## bare Ru(0001), reaction Ru(PhEt)(Et-chd) → Ru(PhEt)* + Et-chd* (Ru(PhEt)(Et-chd) = (1-ethyl-1,4-cyclohexadiene)(ethylbenzene)ruthenium) at a full inhibitor layer of (dimethylamino)trimethylsilane (bound by SiMe3(NMe2) → SiC5H14N* + ½ H2; 1.9 per nm²), less one molecule per cell,, 1.57 nm² cell
r2SCAN+rVV10 results
remark: not checked against measurements; the inhibitors move aside, over an unknown barrier
energy of the adsorbed products relative to the separated reactants: -1.78 eV

## the reaction Mo(NH3)Cl2* → Mo(NH3)Cl* + Cl* on Mo/N-terminated β-Mo2N(001)
r2SCAN+rVV10//rev-vdW-DF2 results
remark: this method puts whole depositions too far uphill
reaction energy with each species adsorbed separately: 0.44 eV

## InAl7N8 [Cm], La on Al's site, an ordered alloy, on the 2a site with 4 N neighbours at a mean 1.91 Å
r2SCAN with HSE06 band edges results
remark: less sure for a partly filled d or f shell; the host's gap may be too narrow
ε(+1/0) − Ev: 0.66 eV
Ec − ε(+1/0): 3.87 eV

## Ga_Al point defect close to the interface of amorphous Al2O3 on amorphous InGaZnO4, 0.3 Å into the amorphous InGaZnO4 from interface 1, at a site bonded to 5 O, Fermi level at the VBM of amorphous InGaZnO4, against α-Ga and fcc Al
HSE06 results
remark: one site in one model; a hybrid's energy for a metal is a doubtful reference; not checked against measurements
formation energy (q = 0): 2.99 eV

## monoclinic hafnia [P21/c], H_{i}-In_{Hf} associate, charge 0, C1 symmetry, local vibrational mode: the highest of 2, mainly a stretch of O-H
PBEsol at r2SCAN's lattice results
ω_harm: 3370 1/cm

## Cu(acac)2 adsorbed on Al-terminated θ-CuAl2(001) precovered with 5.5 CH3 per nm², 1.83 nm² cell, acac: acetylacetonate
r2SCAN+rVV10//rev-vdW-DF2 results
remark: the same calculation in rev-vdW-DF2 missed its lab check on clean surfaces; a bond is so stretched that an adsorbate may be little more than its pieces; the layer rearranges into a higher form than its reference, and a lower one may exist
adsorption energy, with more negative values meaning stronger binding: -3.71 eV

## bare AlAs(110), reaction Mg (adatom) + Al (top layer) → Mg (top layer) + Al (adatom) (an adatom's exchange into the top layer), A = 1.36 nm² per surface cell
r2SCAN+rVV10 results
remark: its electronic state is in doubt
ΔE_ZPE of activation: 0.00 eV

## the gas-phase reaction Te(NH2)2 → Te(NH2) + NH2
PBE0-D3(BJ) results
remark: not checked against measurements
BDE at 298 K: 226.3 kJ/mol
reaction entropy at 298 K and 1 bar: 161 J/(mol K)

## Si0.5Ge0.5(100)-(2×1), with one H on each dimer atom, etch step (*Ge)2(*SiH)GeH + HF(g) → (*Ge)2(*SiH)GeF + H2(g) (HF replacing H), surface area of 1.22 nm² per cell
ωB97M-V//r2SCAN+rVV10 with a CCSD(T) cluster correction results
remark: not checked against measurements; one random arrangement of the alloy
reactant adsorption energy before reaction (negative means binding): -0.19 eV
reaction energy at infinite separation of both reactants and products: -0.21 eV
energy of the adsorbed product state with respect to the separated reactants: -0.28 eV
energy to desorb the gaseous product: 0.07 eV

## amorphous Si3N4 film surface with NH2 and NH site densities of 4.3 and 4.3 nm⁻², respectively, reaction [C2H3O2]* + RuCp2 → C5H5* + [C2H3O2]Ru(C5H5) (RuCp2 = bis(cyclopentadienyl)ruthenium) at a full inhibitor layer of acetic acid (bound by AcOH + NH2* → C2H3O2* + NH3; 4.3 per nm²), less one molecule per cell,, at a gas pressure of 10 Pa, in a 1.16 nm² simulation cell
transition-state theory on rev-vdW-DF2//r2SCAN+rVV10 results
remark: not checked against measurements; from a constrained structure, not a true saddle; its edge-sharing tetrahedra may be unusually reactive; one patch of a glass that a learned potential made; the final products' energy is unknown; the slab has a lower form; with estimated vibrations
log10 of the site-normalized net reaction rate in s⁻¹ at 150 °C, with competing channels neglected: -48.8
log10 of the site-normalized net reaction rate in s⁻¹ at 250 °C, with competing channels neglected: -39.6
log10 of the site-normalized net reaction rate in s⁻¹ at 350 °C, with competing channels neglected: -33.3

## wurtzite-structure GaN with 50% of its cation sites occupied by Sc, σ = 0, Ga24Sc24N48 SQS (one configuration), homogeneous P reversal, wurtzite → h-BN-like → inverted wurtzite
PBEsol results
remark: the same calculation in r2SCAN+rVV10 missed its lab check; real films switch at far lower fields
Ec (intrinsic, max. path slope, forward): 7.0 MV/cm
intrinsic coercive field for backward switching, from the steepest slope of the energy path: 6.9 MV/cm

## single Ru adatom on one-layer WSe2
rev-vdW-DF2 results
remark: the same calculation in r2SCAN+rVV10 missed its lab check on barriers
hopping barrier along the easiest diffusion direction: 1.003 eV

## substrate-free ZrO2 film with a thickness of 8 cation layers, cut parallel to the (101) plane of the polar Pca21 crystal, polar axis ∥ c, biaxial strain ε = -1.5%, 1 × (OH⁻ on the +P face, H⁺ on the −P face) added per 36 Å² surface cell
r2SCAN+rVV10 results
remark: not checked against measurements; sensitive to the arrangement of H
vacuum level step across the film (positive-polarization side minus negative-polarization side): -0.03 eV

## gas-phase dissociative ionization e⁻ + WCp(CO)2 → WCp(CO)⁺ + CO + 2 e⁻
ωB97M-V//ωB97X-D3(BJ) results
remark: not checked against measurements; a ground state's spin is unsure
Eth (thermochemical, 0 K): 8.84 eV

## a-InGaZnO4 (cooling rate 3 K/ps), O atom (bonded to 2 In, 1 Ga and 1 Zn; 2.84 Å from the defect) at an O vacancy (charge 0; the missing O was bonded to 3 In and 1 Zn; nearest metals Zn at 1.7 Å, In at 1.8 Å, In at 2.6 Å, In at 3.1 Å and In at 3.3 Å)
r2SCAN results
remark: such values missed their lab check; a learned potential made the glass
oxygen-17 quadrupolar coupling C_Q: -3.08 MHz
ηQ: 0.62

## amorphous In-Ga-Zn oxide (In:Ga:Zn = 2:3:1), O atom (bonded to 1 In, 1 Ga and 1 Zn; to 1 In, 2 Ga and 1 Zn without the defect; 3.50 Å from the defect) at interstitial H (charge -1; as a hydroxyl; nearest metals Ga at 2.5 Å, Ga at 2.6 Å, Ga at 2.6 Å, In at 2.9 Å and In at 2.9 Å)
r2SCAN results
remark: not checked against measurements; a learned potential made the glass; it may ionize in a larger cell; metals trap two of the electrons, and in HSE06 such forms are almost never as stable as charge +1; without the cell's charged background, about 0.2 eV higher per unit of positive charge; with the core hole its sign may differ
initial-state O 1s core-level binding energy shift relative to the O average in the defect-free film: -0.07 eV
O 1s binding energy shift without final-state effects, relative to the same atom in the absence of the defect: -0.46 eV

## diamond cubic Si [Fd-3m], Bi on Si's site next to Sn on Si's site, charge +1, atom: Bi with 3 Si at 2.60 to 2.61 Å and 1 Sn at 2.79 Å, part of the defect
PBEsol ΔSCF on r2SCAN geometries results
remark: such values missed their lab check, which had only other elements; one k-point can split like atoms by about 0.3 eV; the frozen core may make Bi's shifts too large
Bi 4f core-level binding energy shift relative to substitutional Bi on the Si site in charge state +1: -0.12 eV

## Sr2Rh [Fm-3m], r2SCAN structure
PBEsol + Boltzmann transport with a constant mean free path results
remark: the same calculation in r2SCAN missed its lab check; the lattice has imaginary phonons at 295 K in one or more functionals
apparent carrier concentration from the magnitude of the mean Hall coefficient at 295 K: 5.98 ×10²² cm⁻³
Hall mobility per nanometre of carrier mean free path (T = 295 K): 0.620 cm2/V·s

## reaction Ta(N(CH3)2)(NH2)* + H* → Ta(NH2)* + HN(CH3)2* on N-terminated ε-TaN(10-11)
r2SCAN+rVV10//rev-vdW-DF2 results
remark: the same calculation in rev-vdW-DF2 missed its lab check
activation energy relative to the separately adsorbed reactants: 2.43 eV

## rutile TiO2 with 2 Al for Ti and 1 O vacancy in 8 formula units, lowest arrangement found, (101) film strained 50% of the way to the lattice of IrO2, space group P1, the ideal rutile cell's axes, single domain at 0 K and fixed strain
PBEsol results
remark: the same calculation in r2SCAN+rVV10 missed its lab check; undoped rutile TiO2 comes out much too soft
average static dielectric constant: 45.9
static out-of-plane permittivity: 67.7
static dielectric constant ε0 in the a direction: 30.0
b-axis static k value: 29.1
static k value in the c direction: 78.5

## clean (110) surface of molybdenum, reaction Ru(tmm)(CO)3 → C7H5O3Ru* + H* (by C-H scission; Ru(tmm)(CO)3 = tricarbonyl(trimethylenemethane)ruthenium) at a full inhibitor layer of bis(dimethylamino)dimethylsilane (bound by SiMe2(NMe2)2 → SiC6H17N2* + ½ H2; 2.0 per nm²), at a gas pressure of 10 Pa, in a 1.54 nm² simulation cell
transition-state theory on r2SCAN+rVV10 results
remark: not checked against measurements; an unconfirmed saddle; assumes that the H is carried off; the inhibitors move aside, over an unknown barrier; with estimated vibrations
log10 of the site-normalized net reaction rate in s⁻¹ at 150 °C, with competing channels neglected: 4.2
log10 of the site-normalized net reaction rate in s⁻¹ at 250 °C, with competing channels neglected: 4.1
log10 of the site-normalized net reaction rate in s⁻¹ at 350 °C, with competing channels neglected: 3.5

## porous organosilicate glass (SiCOH) with two methyl groups to three Si (modelled as Si27C18O45H54), reaction Si-O + H2 → Si-H + H-O of one molecule with one Si-O bond, at one 1.63 Å bond picked as typical, with the attacked Si bonded to 3 O and 1 C, and the leaving O to 2 Si at an angle of 133° to the bond
PBE0-D3(BJ) on r2SCAN+rVV10 geometries results
remark: the glass is a bond-switching model
calculated Γ-point band gap of the cell before the molecule is introduced: 7.82 eV
calculated HOMO–LUMO gap of the reactant-complex cell at Γ: 7.85 eV
calculated zone-center band gap of the transition-state supercell: 6.78 eV
calculated cell bandgap at the Γ point after the reaction: 7.37 eV

## 1T-hafnium ditelluride, at the r2SCAN equilibrium geometry
PBEsol + Boltzmann transport with a constant mean free path results
remark: the same calculation in r2SCAN missed its lab check; without dispersion, so weakly bound layers or chains may lie too far apart; it has a gap, or nearly one, in some functional, so may be no metal; the lattice has imaginary phonons at 295 K in one or more functionals; the mean Hall coefficient's sign depends on the scattering that is assumed; so anisotropic that a polycrystal's value can lie far from the mean
ordinary RH at 295 K (H ∥ a, low-field limit, negative if electron-like): -115 ×10⁻¹⁰ m³/C
RH (ordinary, B → 0, B ∥ c, T = 295 K, negative if electron-like): 20.0 ×10⁻¹⁰ m³/C
orientation-averaged normal Hall coefficient at 295 K (low field, negative for n-type conduction): -69.8 ×10⁻¹⁰ m³/C

## polar o-HfO2 with 6.25% of the cations replaced by Sr and 3.12% of the O sites left vacant as compensation, ε_biax = -2%, (111) film, one Hf30Sr2O62 SQS, monodomain, axes: 1 long, 3 along P (P = 0 in fluorite)
LDA results
remark: not checked against measurements
elastic constant C44: 85 GPa
elastic constant C55: 83 GPa
elastic constant C66: 106 GPa

## F on O's site in amorphous In-Ga-Zn oxide (In:Ga:Zn = 1:1:2), mean over sites
HISS results
remark: a learned potential made the glass; not checked against measurements
energy of the oxygen vacancy filling reaction with half a molecule of F2 (defect charge 0 unfilled and +1 filled, Fermi level at the conduction band minimum, negative if favoured): -4.12 eV
energy of the oxygen vacancy filling reaction with half a molecule of F2 (defect charge +2 unfilled and +1 filled, Fermi level at the conduction band minimum, negative if favoured): -5.23 eV

## thermal ALD of NiAl with Ni(1,4-diisopropyl-1,4-diazabutadiene)2, AlCl3 and H2 dosed in that order onto the (110) face of NiAl terminated by both aluminum and nickel, doses: 10 Pa for 2 s then 100 Pa for 10 s then 100 Pa for 10 s, with 5 s purges, iPr-dad: 1,4-diisopropyl-1,4-diazabutadiene
a mean-field microkinetic model on RPBE//rev-vdW-DF2 (worse than guessing on published processes) results
remark: this model missed its lab check; the model has no sink for the precursor's carbon, so any that stays limits growth; no growth of NiAl; that may be false, as this functional puts deposition too far uphill; not yet steady
net Al loading per cycle at T = 400 °C: -0.0086 atoms/nm²
net Ni loading per cycle at T = 400 °C: -0.0075 atoms/nm²

## the gas-phase dissociation GeMe2(OH)2 → GeMe2(OH) + OH
B2GP-PLYP-D3(BJ)//ωB97X-D3(BJ) results
remark: not checked against measurements
bond cleavage energy at 0 K: 4.61 eV

## AlN (10-10) surface, NH2:Al = 1:1 and H:N = 1:1 in the top layer, NH2 on Al and H on N, reaction N-AlMe2* + NH3 → N-AlMe(NH2)* + CH4 (co-reactant's ligand exchange; following N-H* + AlMe3 → N-AlMe2* + CH4; the grafted Al is bonded to one N and one NH2 of the surface), A = 0.93 nm² per surface cell
r2SCAN+rVV10 results
ZPE correction to the activation barrier, relative to the adsorbed state: -0.13 eV
zero-point vibrational energy (ZPVE) correction to the TS energy, relative to the separated reactants: -0.06 eV
ΔZPE_ads before reaction: 0.07 eV
change in zero-point energy from the separated reactants to the separated products: -0.01 eV

## single layer of SnS-type SnSe, at -2% strain along the armchair axis with the other axis held, in a form with the polar displacement turned along the zigzag axis, on the polar form's lattice
r2SCAN results
remark: not checked against measurements
energy relative to the polar phase: 90.78 meV per 4-atom cell

## 5 ML film of WS2 with layer sequence (AbA)(BcB)(CaC)(AbA)(BcB), site order: bottom to top, uppercase = anion
r2SCAN+rVV10 results
remark: not checked against measurements
conduction band minimum at K relative to the top vacuum level: -4.206 eV
share of the CBM partial charge density in layer 1 from the bottom: 100 %
share of the CBM partial charge density in layer 2 from the bottom: 0.00 %
share of the CBM partial charge density in layer 3 from the bottom: 0.00 %
share of the CBM partial charge density in layer 4 from the bottom: 0.00 %
share of the CBM partial charge density in layer 5 from the bottom: 0.00 %

## neutral S atom interacting with a neutral Lu atom in vacuum, lowest-energy state found, with respect to the isolated atoms
scalar-relativistic LDA results
remark: not checked against measurements
interaction potential at an internuclear distance of 0.6 Å: 851.2 eV
interaction potential at an internuclear distance of 0.7 Å: 496.6 eV
interaction potential at an internuclear distance of 0.8 Å: 305.2 eV
interaction potential at an internuclear distance of 0.9 Å: 189.8 eV
interaction potential at an internuclear distance of 1 Å: 118.0 eV
interaction potential at an internuclear distance of 1.1 Å: 73.90 eV

## zinc blende GaN with Lu on 8.33% of the cation sites, stress-free, one quasi-random Ga44Lu4N48 cell
r2SCAN results
remark: not checked against measurements
energy relative to the wurtzite phase: 23.7 meV per formula unit